Q: What does DFT-r2SCAN give for TaNb2Se4 in No. 12?
A: The elastic constant (C11) is 157 GPa, the elastic constant (C12) is 52.4 GPa, the elastic constant (C13) is 59.1 GPa, the elastic constant (C22) is 180 GPa, the elastic constant (C23) is 52.0 GPa and the elastic constant (C33) is 189 GPa.

Task: estimate the r²SCAN+rVV10 result for BiAuS2 in No. 166.
Answer: electrons per atom (filled shells, Bi 6s) 2.0, band centre from the valence band top (filled shells, Bi 6s) -10.14 eV, electrons per atom (filled shells, Bi 6p) 2.1, electrons per atom (filled shells, Au 5d) 9.6, band centre from the valence band top (filled shells, Au 5d) -2.83 eV and electrons per atom (filled shells, S 3p) 4.7

Task: estimate the r²SCAN+rVV10 result for CuInBr4 in P-42c.
Answer: energy above hull 44 meV/atom, cohesive energy 2.86 eV/atom and density 4.66 g/cm³

Q: What does r²SCAN+rVV10 give for Rb2Au2TiS4 in P42/mcm?
A: The volume is 25 Å³/atom.

Task: estimate the r²SCAN+U result for Na5CeO4 in No. 12.
Answer: interband ε2 (3 eV) 0.23 and interband ε2 (5 eV) 3.5

Task: estimate the DFT-r2SCAN result for GdYb3V4O16 in No. 21.
Answer: net moment 0.4 μB/atom

Task: estimate the r²SCAN+U result for CuS2O7 in No. 2.
Answer: energy of formation -1.3 eV/atom

Q: What does r²SCAN+U give for Ga2AlVO6 in C2/c?
A: The mean Bader basin volume (Ga) is 8.4 Å³, the mean Bader basin volume (Al) is 3.2 Å³, the mean Bader basin volume (V) is 7.9 Å³ and the mean Bader basin volume (O) is 12.5 Å³.

Task: estimate the DFT-r2SCAN result for Sc3HfIn in P21/m.
Answer: states at Fermi level with spin-orbit coupling 0.81 per eV per atom

Task: estimate the r²SCAN+U result for MgIn2CrF6 in No. 139.
Answer: site moments (Cr) 3.14 μB

Q: What does DFT-r2SCAN give for LaYO3 in No. 74?
A: The electron mass (along b) is 0.50 m_e, the electron mass (along a) is 1.9 m_e and the electron mass (along c) is 1.9 m_e.

Q: What does DFT-r2SCAN give for Pb4MnSb6S14 in P21/c?
A: The energy of formation is -0.5 eV/atom.

Q: What does DFT-r2SCAN give for LaMgRhGe2 in No. 119?
A: The mean Bader basin volume (La) is 22.2 Å³, the mean Bader basin volume (Mg) is 5.8 Å³, the mean Bader basin volume (Rh) is 23.7 Å³ and the mean Bader basin volume (Ge) is 23.7 Å³.

Task: estimate the r²SCAN+rVV10 result for Ca7PoBr12 in R-3.
Answer: mean Bader basin volume (Ca) 14.0 Å³, mean Bader basin volume (Po) 46.9 Å³ and mean Bader basin volume (Br) 43.4 Å³

Task: estimate the DFT-r2SCAN result for CoRu4Ir in No. 38.
Answer: mean Bader basin volume (Co) 10.5 Å³, mean Bader basin volume (Ru) 13.5 Å³ and mean Bader basin volume (Ir) 15.0 Å³

Task: estimate the r²SCAN+rVV10 result for K2TlCu2Cl7 in No. 139.
Answer: volume 24 Å³/atom